DFT results

* CH3I adsorbate on Pt(111): r2SCAN+rVV10//rev-vdW-DF2 (remark: the same calculation in rev-vdW-DF2 missed its lab check) ΔE_ads (negative for stable adsorption) -1.26 eV, E_form (ref. CH4(g), HI(g), H2(g)) -0.53 eV